## orthorhombic Sr2Pt4Ga3Bi (space group C222), neutral missing Ga atom (v(Ga)) (4-fold site), 30-atom cell, from the pure elements
PBEsol results
energy of formation: 0.93 eV

## triclinic SnPt4S10 (space group P-1), substitutional Fe impurity at the Pt site (Fe(Pt)) (site 2 of 2), 1 in 8
r²SCAN results
calculated maximum bandgap in the neighbourhood of the Fermi energy: 0.605 eV
calculated highest occupied to lowest unoccupied eigenvalue gap: 0.605 eV

## monoclinic FeSeO (space group P21/c)
PBEsol+DMFT results
maximum long-time d-shell magnetic moment in the paramagnetic phase: 0.054 Bohr magnetons
max. instantaneous d moment: 1.428 Bohr magnetons

## FeRhCo2 (space group I-4m2)
HSE06 results
remark: doubtful: it includes the strain energy of another functional's geometry
heat of formation: -0.26 eV atom⁻¹

## (1 0 0) tetragonal Sr2IrNiO6 surface (space group I4/m), 5.5 Å film
r²SCAN results
mean nearest-neighbour distance: 1.976 angstrom
slab thickness d between the centres of the outermost atoms: 4.897 angstrom
minimum interatomic distance: 1.773 angstrom

## Ba2La2NiTe2O12 (space group R-3), neutral La-on-Te antisite, 38-atom cell
HSE06 results
remark: doubtful
calculated maximum bandgap in the neighbourhood of the Fermi energy: 0.814 eV
calculated highest occupied to lowest unoccupied eigenvalue gap: 0.814 eV
net magnetic moment of the simulation cell (spin only): 3 Bohr magnetons
maximum local spin moment: 1.737 Bohr magnetons

## famatinite Cu3SbS4 (space group I-42m), substitutional Sn impurity at the Cu site (Sn(Cu)) (site 2 of 2), 1 in 12
r²SCAN+rVV10+SOC results
remark: doubtful: it includes the strain energy of another functional's geometry
ΔE_sub: 1.33 eV

## monoclinic CdZn5Te6 (space group Cm)
WC results
remark: doubtful: it includes the strain energy of another functional's geometry
heat of formation: -0.39 eV atom⁻¹

## Ir2CoNi, thin film exposing the (100) face, about 7 Å thick, with Pt for the outermost Co
HSE06 results
calculated band gap: 0.00 eV

## Ga8TeSe5S2 (space group P3m1), neutral S vacancy (site 2 of 2), 48-atom cell
r²SCAN+D3(BJ) results
average nearest-neighbor outward relaxation at the defect site: -0.195 angstrom
maximum change in position of a host atom: 0.395 angstrom

## rhombohedral HgPbO3 (space group R-3)
r²SCAN results
a-axis length: 5.782 angstrom
unit-cell parameter c: 15.04 angstrom

## TiGeTe4 (space group Cmc21), sheet, 1 layer
HSE06+D3(BJ) results
ionization potential (IP): 4.95 eV

## monoclinic Al3InGa2Te6 (space group Cm)
PBEsol results
density of states within about 0.4 eV of the Fermi energy: 0.369 states/eV per atom
mixing energy relative to In2GaTe3 and Al2GaTe3 in the C2/m structure: 1.671 meV per atom

## tetragonal GaAlSb2 (space group P-4m2), neutral missing Ga atom (v(Ga)) (site 2 of 2), 48-atom cell
mTASK results
calculated maximum bandgap in the neighbourhood of the Fermi energy: 1.218 eV
calculated highest occupied to lowest unoccupied eigenvalue gap: 0.000 eV

## monoclinic Na4MgSi2Se6 (space group C2), substitutional P impurity at the Si site (P(Si)), 1 in 4
HSE06 results
remark: doubtful: it includes the strain energy of another functional's geometry
ΔE_sub: 2.28 eV

## (0 0 1) monoclinic V5Al2 surface (space group C2/m), 6.6 Å film
HSE06 results
density of states within about 0.2 eV of the Fermi energy: 0.654 states/eV per atom

## (1 0 1) tetragonal Zr5Mo surface (space group P4/mmm), 6.4 Å film
LDA results
workfunction: 3.63 eV

## orthorhombic Ti4MoSi3 (space group Cmmm), neutral Si-on-Mo antisite (Si(Mo)), 32-atom cell
r²SCAN results
average nearest-neighbor outward relaxation at the defect site: -0.014 angstrom
maximum change in position of a host atom: 0.209 angstrom

## tetragonal TaRh2Ni (space group I4/mmm)
MACE-MPA-0 (machine-learned potential) results
heat of formation: -0.46 eV atom⁻¹

## monoclinic InAl7P4As4 (space group Pm), neutral As-on-P antisite (As(P)) (site 4 of 4), 32-atom cell
HSE06 results
calculated maximum bandgap in the neighbourhood of the Fermi energy: 2.301 eV
calculated highest occupied to lowest unoccupied eigenvalue gap: 2.301 eV

## Ba3AlGaGeSi (space group Cc)
BEEF-vdW results
remark: doubtful: it includes the strain energy of another functional's geometry
mixing energy relative to Ba3Al2GeSi and Ba3Ga2GeSi in the C2/c structure: -2.242 meV per atom

## (11-20) trigonal YScAu2Ge2 surface (space group P3m1), 6.5 Å film
HSE06 results
calculated band gap: 0.00 eV

## (0001) rhombohedral Zr3NO surface (space group R-3), 15.6 Å film
HISS results
remark: doubtful: it includes the strain energy of another functional's geometry
surface formation energy: 1.89 J/m²

## (1 1 0) tetragonal CdHgS2 surface (space group I-42d), 8.3 Å film
r²SCAN results
calculated band gap: 1.50 eV

## (0 0 1) orthorhombic MgScGa surface (space group Pnma), 4.1 Å film
r²SCAN results
calculated band gap: 0.00 eV

## orthorhombic MgLa2Zn4In3 (space group C222)
r²SCAN+SOC results
density of states within about 0.4 eV of the Fermi energy: 0.364 states/eV per atom

## monoclinic Sr2Ti3O8 (space group C2/m), substitutional In impurity at the Ti site (In(Ti)) (site 2 of 2), 1 in 6
PBEsol results
ΔE_sub: 7.16 eV

## MgPt2In, (100) film, about 8 Å thick ({110} on the underlying tetragonal axes)
MS-PBEl results
remark: doubtful
density of states within about 0.2 eV of the Fermi energy: 0.429 states/eV per atom

## cubic Fr2NaAsBr6 (space group Fm-3m)
PBEsol results
CBM effective mass: 0.39 m_0

## tetragonal Ca2PtZn3Ga4 (space group P-4m2)
N12 results
remark: doubtful
density of states within about 0.4 eV of the Fermi energy: 0.396 states/eV per atom

## cubic TiIrAl3 (space group Pm-3m), neutral missing Ti atom (v(Ti)), 30-atom cell, from the pure elements
PBEsol results
energy of formation: -0.27 eV

## orthorhombic BaCaZnS3 (space group Cmcm), substitutional Cd impurity at the Zn site (Cd(Zn)), 1 in 6
r²SCAN+SOC results
ΔE_sub: 0.53 eV